vdW-DF3-opt2 predicts that Li4OBrCl (space group Cmcm) has a ΔE_mix vs. I4/mmm Li4OBr2 and I4/mmm Li4OCl2 of 5.715 meV/atom.
CAM-B3LYP gives Li8O2BrCl3 (space group Amm2) (remark: doubtful: it includes the strain energy of another functional's geometry) a ΔE_mix vs. I4/mmm Li4OBr2 and I4/mmm Li4OCl2 of 4.269 meV/atom.